V3Ni9Cu4 [P21/m], (001) surface, no spin | DFT (r2SCAN) | surface energy γ: 1.61 J m⁻²
tetragonal HfZrSi2O8 [I-4m2], S_{Si} | r2SCAN, against HSE06's band edges | donor transition level below the conduction band minimum: 2.61 eV | acceptor ionization energy ΔE_A from the valence band edge: 4.78 eV | depth ΔE of the deepest defect level from the closer of E_c and E_v: 2.61 eV
monoclinic K2Cu2PtS4 [C2/m] | DFT (r2SCAN) | K_0: 54 GPa
ε-NiIn [P6/mmm] | DFT (r2SCAN) | crystallographic density D_x: 8.46 g/cc | energy relative to the most stable decomposition products: -33 meV per atom | atomisation energy per atom: 3.75 eV atom⁻¹ | D(E_F): 0.42 per eV per atom
monoclinic Sr5Bi2Te2 [P2_1/c] | r2SCAN+rVV10 | formation energy from the elements: -1.52 eV atom⁻¹
KMgAl3TiSi2O12 [C2] | DFT (r2SCAN) | mean atomic volume: 12.1 A^3/atom
ZnBe3Te4 [P3m1] | DD-RSH-CAM with spin-orbit coupling | calculated band-gap energy: 2.36 eV
Ca2PdSe [R-3m] | r2SCANh | calculated band-gap energy: 0.80 eV